Computed values

Task: estimate the HSE06 result for interstitial carbon near the interface of nitridated SiO<sub>2</sub> on 4H-polytype SiC(11-20) (in a-SiO<sub>2</sub> 0.1 Å from interface 2, nearest neighbours 1 H + 1 N + 1 Si when q = +2, 1 O + 2 Si when q = -2) (remark: one site in one model; one charge is only metastable; includes a wider rearrangement of the stack; its rebonding leaves an atom further out short of a bond; the defect moves or rebonds away from this site; not converged with the cell's size; this method missed its lab check).
Answer: position of the 0/-2 charge transition level relative to the valence-band maximum of 4H-SiC 3.59 eV, energy of the 4H-SiC CBM above the 0/-2 transition level -0.45 eV, ε(0/-2) − E<sub>VBM</sub>, a-SiO<sub>2</sub> 6.18 eV and depth of the (0/-2) defect level below the conduction band edge of amorphous SiO<sub>2</sub> 1.29 eV